{"formula": "ring fragment cyclo[CH2CHCHCHCHCH] adsorbed on the Al-terminated Al3Ti(110) facet", "xc": "rev-vdW-DF2", "nearest surface Al distance from adsorbate C [angstrom]": 2.24, "longest carbon-carbon bond length in the adsorbate [angstrom]": 1.52}
{"formula": "CH3C(CH2)N adsorbed on the Al/Ni-terminated NiAl(110) surface", "xc": "rev-vdW-DF2", "nearest surface Al distance from adsorbate C [angstrom]": 2.05, "nearest surface Ni distance from adsorbate C [angstrom]": 2.27, "nearest surface Al distance from adsorbate N [angstrom]": 1.86, "nearest surface Ni distance from adsorbate N [angstrom]": 1.97, "adsorbate C–H bond length [angstrom]": 1.10, "longest carbon-carbon bond length in the adsorbate [angstrom]": 1.51}
{"formula": "CO adsorbed on Al-terminated θ-CuAl2(001) precovered with 10.9 O per nm²", "case": "1.46 nm² cell", "xc": "rev-vdW-DF2", "remark": "the surface itself rearranges; the layer rearranges into a higher form than its reference, and a lower one may exist; an adsorbed state may be short-lived; the layer has a lower arrangement that the search missed; may include a further rebuilding of the surface", "nearest surface Al distance from adsorbate C [angstrom]": 1.97, "nearest surface Cu distance from adsorbate C [angstrom]": 2.18, "nearest surface Al distance from adsorbate O [angstrom]": 1.78, "adsorbate C–O bond length [angstrom]": 1.38}
{"formula": "cyclo[CH2CH2CH2CH2CH2CH] adsorbed on Al-terminated γ-TiAl(110)", "xc": "rev-vdW-DF2", "nearest surface Al distance from adsorbate C [angstrom]": 2.03, "internal C-C bond length of the adsorbate [angstrom]": 1.53}
{"formula": "CH3C(CH2)C(CH2)CH2 surface species on a RuAl(100) slab with aluminum termination", "xc": "rev-vdW-DF2", "nearest surface Al distance from adsorbate C [angstrom]": 2.03, "longest carbon-carbon bond length in the adsorbate [angstrom]": 1.54}
{"formula": "CH3CH2CH2C adsorbed on the Al/Sc-terminated Al3Sc(111) surface", "xc": "rev-vdW-DF2", "nearest surface Al distance from adsorbate C [angstrom]": 1.96, "nearest surface Sc distance from adsorbate C [angstrom]": 2.19, "nearest surface Sc distance from adsorbate H [angstrom]": 2.14, "longest carbon-carbon bond length in the adsorbate [angstrom]": 1.54, "adsorbate C–H bond length [angstrom]": 1.16}
{"formula": "CHCHC surface species on an Al3Ta(110) slab with aluminum termination", "xc": "rev-vdW-DF2", "nearest surface Al distance from adsorbate C [angstrom]": 2.00, "nearest surface Ta distance from adsorbate C [angstrom]": 2.27, "longest carbon-carbon bond length in the adsorbate [angstrom]": 1.44, "adsorbate C–H bond length [angstrom]": 1.10}